DFT results

BiCu4O3 [No. 12], nonmagnetic calculation; r2SCAN+rVV10; density ρ 8.11 g/cm^3; cohesive energy 4.08 eV/atom; density of states at the Fermi energy 0.092 per eV per atom
AuIrO4 [C2/c]; DFT-r2SCAN; density ρ 7.74 g/cm^3; energy relative to competing phases 228 meV per atom; cohesive energy 3.96 eV/atom
HfWO4 [No. 31]; DFT-r2SCAN; density ρ 9.97 g/cm^3; energy relative to competing phases 89 meV per atom; cohesive energy 7.14 eV/atom
ScTiTa2B8 [No. 47]; DFT-r2SCAN; density ρ 8.25 g/cm^3; energy relative to competing phases 4 meV per atom; cohesive energy 7.13 eV/atom; density of states at the Fermi energy 0.19 per eV per atom